Computed values

[ωB97M-V/SMD//B3LYP-D4] aqueous cleavage of the Ge-O bond in Ge(GeH3)2(OH)-OGeH3 (cluster model of germanium's native oxide) by HF2⁻, 3 additional explicit water molecules, 1 M etchant, associative mechanism (remark: this method missed its lab check): electronic energy of the pre-reaction complex with respect to the separated reactants = -50.2 kJ mol⁻¹, ΔE_elec of TS1 (Ge–F formation, H transfer) vs. separated reactants = -20.8 kJ mol⁻¹, electronic energy of INT (adduct) relative to infinitely separated reactants = -32.1 kJ mol⁻¹, electronic energy of the post-reaction complex with respect to the separated reactants = -49.5 kJ mol⁻¹
[rev-vdW-DF2] bare CoSi2(111), ending in a Si-Co-Si trilayer, ordered monolayer of the phosphonic acid C8H19O3P (R-PO(OH)2 → RPO3H* + ½ H2, R = octyl), 3.28 molecules/nm², 2 per cell (remark: this kind of calculation missed its lab check; such tilts were far too large; includes a rearrangement of the surface): mean tilt angle θ of the tails relative to the surface normal = 52.5 °
[harmonic transition-state theory on RPBE//rev-vdW-DF2] the reaction CH3CH2CH2CH2* → CH3CH2CHCH2* + H* on Ir(100): log10 of the rate constant of the forward reaction in s⁻¹ at 200 °C = 10.2, log10 of the rate constant of the forward reaction in s⁻¹ at 300 °C = 10.7, log10 of the rate constant of the forward reaction in s⁻¹ at 400 °C = 11.0, log10 of the reverse rate constant in s⁻¹ at 300 °C, per site at unit coverages = 6.7
[DD-r2SCAN] α-quartz SiO2 in P3221, C on O's site next to Ga on Si's site, in its lowest form at each charge (remark: the supercell may bias an open shell's anisotropy; not checked against measurements): lowest principal elastic dipole moment at charge -1 and E_F = E_v (positive sign: defect expands the lattice) = 1.0 eV, intermediate principal value of the elastic dipole tensor (positive = expansive) for charge state -1, Fermi level at the VBM = 4.0 eV, largest principal value of the elastic dipole tensor in charge state -1 with the Fermi level at the VBM (positive for lattice expansion) = 9.8 eV
[rev-vdW-DF2] HCO adsorbed on Rh(111) precovered with 1.9 (MeCp) per nm², 1.57 nm² cell (remark: this method missed its lab check on clean surfaces): formation energy taking CH4(g), H2O(g) and H2(g) as reference states = 1.16 eV
[ωB97X-D3(BJ)] gaseous MnCp(CO)2(CNMe)⁺, doublet, cation of: dicarbonyl(cyclopentadienyl)(methyl isocyanide)manganese: Mn Hirshfeld charge = 0.12 e, Hirshfeld partial charge on the cyclopentadienyl (Cp) ligand = 0.32 e, sum of the C and O Hirshfeld charges in each carbonyl ligand = 0.12 e, net Hirshfeld charge of the methyl isocyanide ligand = 0.34 e, Hirshfeld spin population ρ_spin(Mn) = 0.94, Hirshfeld spin population ρ_s(Cp) = 0.01
[PBEsol on HSE06 geometries] polar orthorhombic HfO2 in #29, tantalum incorporated on the hafnium sublattice complexed with nitrogen incorporated on the oxygen sublattice, charge +1, spin 1/2, on the O site with 3 Hf at a mean 2.10 Å, about C1 symmetry, nucleus: N with 1 Ta at 2.00 Å and 2 Hf at 2.25 to 2.26 Å, part of the defect and with the most spin (remark: the electron may be partly the host's own): isotropic part of the nitrogen-14 hyperfine tensor = 16.2 MHz, dipolar hyperfine coupling T of ¹⁴N (A∥ = A_iso + 2T) = 32.6 MHz, e²Qq/h (¹⁴N) = 5.13 MHz, net spin within the atom's Voronoi cell = 0.731 electrons
[r2SCAN meta-GGA] amorphous In-Ga-Zn oxide (In:Ga:Zn = 10:1:1), O atom (bonded to 3 In and 1 Ga; to 2 In and 1 Ga without the defect; 3.49 Å from the defect) at an O vacancy (charge +2; the missing O was bonded to 3 In and 1 Ga; nearest metals Ga at 2.0 Å, In at 2.3 Å, In at 2.4 Å, In at 2.9 Å and In at 3.5 Å) (remark: such values missed their lab check; a learned potential made the glass; includes a lasting rearrangement of the glass): ¹⁷O quadrupolar coupling constant C_Q = 3.18 MHz, EFG asymmetry parameter η = 0.12
[HSE06 hybrid DFT] hexagonal La2O3 in #164, yttrium incorporated on the lanthanum sublattice complexed with yttrium incorporated on the lanthanum sublattice, lowest formation energy configuration for each q (remark: the supercell may bias an open shell's anisotropy; its two charges lie on unlike sites or axes; not checked against measurements): (+1/0) charge transition level above the VBM at -1.5% hydrostatic volume change = 0.515 eV, (+1/0) charge transition level above the VBM at +1.5% hydrostatic volume change = 0.602 eV, CTL (+1/0) referenced to the valence band edge, -2% in-plane biaxial strain on (001) = 0.424 eV, CTL (+1/0) referenced to the valence band edge, +2% in-plane biaxial strain on (001) = 0.575 eV, (+1/0) charge transition level above the VBM at -1% strain under uniaxial stress along [100], most favorable defect orientation = 0.508 eV, (+1/0) charge transition level above the VBM at +1% strain under uniaxial stress along [100], most favorable defect orientation = 0.551 eV
[r2SCAN with semicore states] amorphous InZnO_x (In/Zn = 1/1), O atom (bonded to 2 In and 2 Zn at 1.95 to 2.14 Å), defect-free, melt-quenched sample 6 (remark: such values missed their lab check; a learned potential made the glass): ¹⁷O quadrupolar coupling constant C_Q = 1.63 MHz
[LAK on r2SCAN geometries] Nb_Ga-doped α-Ga2O3 (R-3c) at 6.25% Ga-site occupancy (2.6×10^21 cm^-3), periodic dopants in the neutral charge state, lattice vectors of the r2SCAN-relaxed undoped host, spin-orbit effects omitted (remark: not checked against measurements; one dopant per cell can't show mixed charge states): number of delocalized host-band carriers per dopant atom = 0.00
[r2SCAN meta-GGA] NiSi2 (nickel silicide) in #225, interstitial helium diffusion, via a kick-out step in which He replaces a lattice Si atom (remark: not checked against measurements; a lower path may have been missed): migration energy for three-dimensional diffusion excluding zero-point energy = 3.40 eV, ZPE-corrected migration barrier for 3D diffusion = 3.36 eV